ordered Mg₀.₅Cd₀.₂₅Zn₀.₂₅Te (Pmm2)
functional: DFT-LDA
directionally averaged hole effective mass (harmonic mean): 0.256 mₑ

CuZnHgBTe₄ (I-4)
functional: AM05+U
directionally averaged hole effective mass (harmonic mean): 0.154 mₑ

Na2LiS3 (Cm)
functional: r2SCAN meta-GGA
directionally averaged hole effective mass (harmonic mean): 1.687 mₑ

NaCaTeI (R3m)
functional: DFT (PBEsol)
directionally averaged hole effective mass (harmonic mean): 0.703 mₑ
GH: 11.78 GPa
Hill-averaged Young's modulus: 29.93 GPa
elastic stiffness constant C11: 42.88 GPa
elastic stiffness constant C12: 14.60 GPa

W₂MoS₅Te (Cm)
functional: MS1
directionally averaged hole effective mass (harmonic mean): 0.869 mₑ

CdBi₂HfO₆ (R3)
functional: DFT (PBEsol)
remark: doubtful
directionally averaged hole effective mass (harmonic mean): 2.234 mₑ

ordered Mg₀.₇₅Zn₀.₂₅Se₀.₅Te₀.₅ (C2)
functional: r2SCAN meta-GGA
directionally averaged hole effective mass (harmonic mean): 0.540 mₑ
Γ-point frequency of the computational cell's topmost phonon branch: 295.2 cm⁻¹
enthalpy of mixing ΔH_mix from the I-42d end members Zn₂SeTe and Mg₂SeTe: 10.17 meV atom⁻¹

Al3NPAs (Imm2)
functional: MVS
remark: doubtful
directionally averaged hole effective mass (harmonic mean): 0.447 mₑ

Ga4NAs2Sb (I-42m)
functional: TASK
directionally averaged hole effective mass (harmonic mean): 0.203 mₑ

Ca₄PI₅ (C2/m)
functional: DFT-LDA
directionally averaged hole effective mass (harmonic mean): 0.687 mₑ

Ge2S3Se (Cm)
functional: rVV10
directionally averaged hole effective mass (harmonic mean): 1.544 mₑ

Ti₃Pt₃Ge₂C (I-4m2)
functional: mBJ
directionally averaged hole effective mass (harmonic mean): 0.718 mₑ

NaMgVO4 (Cmcm)
functional: SCAN
directionally averaged hole effective mass (harmonic mean): 2.752 mₑ

In₂MnCdF₆ (Fm-3m)
functional: r2SCAN meta-GGA
remark: not the ground state; doubtful
directionally averaged hole effective mass (harmonic mean): 1.967 mₑ

Al₅Bi₃Se₃ (Pmm2)
functional: HSE12s+SOC
directionally averaged hole effective mass (harmonic mean): 0.124 mₑ

Cs₂TeI₄ (I4/mmm)
functional: DFT (PBEsol)
directionally averaged hole effective mass (harmonic mean): 3.461 mₑ
GH: 4.69 GPa
Hill-averaged Young's modulus: 11.68 GPa
elastic stiffness constant C11: 14.67 GPa
elastic stiffness constant C12: 4.32 GPa

Ba₂CN₂Cl₂ (C2/m)
functional: N12
remark: doubtful
directionally averaged hole effective mass (harmonic mean): 5.974 mₑ

As₃PTe₆ (Cm)
functional: mBEEF
remark: doubtful
directionally averaged hole effective mass (harmonic mean): 0.169 mₑ

SrCoS₂O₈ (C2/m)
functional: DFT (PBEsol)
remark: doubtful
directionally averaged hole effective mass (harmonic mean): 8.709 mₑ

LiAg₃TiS₄ (P-43m)
functional: MS-B86bl
directionally averaged hole effective mass (harmonic mean): 0.708 mₑ

Cs₃Bi₃Te₂SSe₃ (Cm)
functional: DFT (PBEsol)
remark: doubtful
directionally averaged hole effective mass (harmonic mean): 0.760 mₑ

Cs2HfBrI5 (I4mm)
functional: TASK
remark: doubtful
directionally averaged hole effective mass (harmonic mean): 0.980 mₑ

Sr₃SSe₂ (P-3m1)
functional: WC
directionally averaged hole effective mass (harmonic mean): 0.450 mₑ

LiIrTe₂ (P-3m1)
functional: r2SCAN meta-GGA
directionally averaged hole effective mass (harmonic mean): 0.329 mₑ